compound; space group; system; method; remark; ⁹¹Zr isotropic hyperfine coupling constant [MHz]
baddeleyite (zirconium(IV) oxide); -; Cl_O-Ta_Zr, charge +1, spin 1/2, on the O site with 3 Zr at a mean 2.09 Å, about C1 symmetry, nucleus: Zr with 7 O at 2.04 to 2.25 Å, 3.34 Å from the atom with the most spin; HSE06; "hardly checked against measurements for such a metal; the isotropic part is numerically unsure by about 3 MHz; the isotropic part lacks core polarization"; -13.6
monoclinic hafnium(IV) oxide; -; Si_Hf-Zr_Hf, charge +1, spin 1/2, about C1 symmetry, nucleus: Zr with 7 O at 2.01 to 2.52 Å, part of the defect, 4.1 Å from the atom with the most spin; HSE06; "the isotropic part is numerically unsure by about 3 MHz; the isotropic part lacks core polarization"; 0.21
hafnium zirconate; Pc; C_O-Mg_Hf, polar orthorhombic phase, Hf and Zr in alternate (001) planes, charge -1, spin 1/2, on the O site with 2 Hf and 1 Zr at a mean 2.11 Å, about C1 symmetry, nucleus: Zr with 6 O at 2.06 to 2.44 Å and 1 C at 2.31 Å, 2.31 Å from the atom with the most spin; r2SCAN on HSE06 geometries; "the isotropic part is numerically unsure by about 3 MHz; the isotropic part lacks core polarization; in a test radical the isotropic part was over 25% off the all-electron value"; -44.3
zircon (ZrSiO₄); -; F_O-P_Si, charge -1, spin 1/2, about C1 symmetry, nucleus: Zr with 7 O at 2.14 to 2.33 Å and 1 F at 2.18 Å, with the most spin; DD-PBE0 on HSE06 geometries; "hardly checked against measurements for such a metal; this charge is never the stable one; much of the isotropic part may be the PAW potential's error; the isotropic part is numerically unsure by about 3 MHz; the orbital term is left out, and may be large; the isotropic part lacks core polarization"; 74.8
aluminium nitride; -; Y_Al-Zr_Al, charge -1, spin 1, about Cs symmetry, nucleus: Zr with 5 N at 2.10 to 2.79 Å, part of the defect and with the most spin; HSE06; "hardly checked against measurements for such a metal; sensitive to the k-mesh; much of the isotropic part may be the PAW potential's error; the isotropic part is numerically unsure by about 3 MHz; the orbital term is left out, and may be large; the isotropic part lacks core polarization"; 6.60
cubic Y2O3; Ia-3; Zr on Y's site next to Zr on Y's site, charge -1, spin 1/2, on the Y site with 6 O at a mean 2.28 Å and the Y site with 6 O at a mean 2.28 Å, about C1 symmetry, nucleus: Zr with 6 O at 2.16 to 2.26 Å, part of the defect and with the most spin; DD-PBE0 on HSE06 geometries; "hardly checked against measurements for such a metal; much of the isotropic part may be the PAW potential's error; the isotropic part is numerically unsure by about 3 MHz; the orbital term is left out, and may be large; the isotropic part lacks core polarization"; -60.8
alpha-quartz silicon(IV) oxide; P3₂21; F_O-Zr_Si, charge 0, spin 1/2, about C1 symmetry, nucleus: Zr with 3 O at 1.92 to 1.95 Å and 1 F at 2.24 Å, part of the defect and with the most spin; DD-PBE0 on HSE06 geometries; "hardly checked against measurements for such a metal; this charge is never the stable one; much of the isotropic part may be the PAW potential's error; the isotropic part is numerically unsure by about 3 MHz; the orbital term is left out, and may be large; the isotropic part lacks core polarization"; -335
β-Ga2O3; C2/m; Be on Ga's site next to Zr on Ga's site, charge +1, spin 1/2, on the Ga site with 4 O at a mean 1.84 Å and the Ga site with 6 O at a mean 2.00 Å, about C1 symmetry, nucleus: Zr with 6 O at 2.02 to 2.16 Å, part of the defect, 4.69 Å from the atom with the most spin; DD-PBE0 on HSE06 geometries; "the isotropic part is numerically unsure by about 3 MHz; the isotropic part lacks core polarization"; -0.10